orthorhombic SiGe (space group Imm2, #44), ε_biax = -2.25% in the (100) plane, all other strains zero by PBEsol => strain energy 14.72 meV atom⁻¹, ⟨σ∥⟩ (tension positive) -5.055 GPa
tetragonal AgBSe₂ (space group I4̄2d, #122), pressure: 1.5 GPa by CHGNet 0.3.0+D3(BJ) (machine-learned potential) => mean atomic volume 18.0 Å³ per atom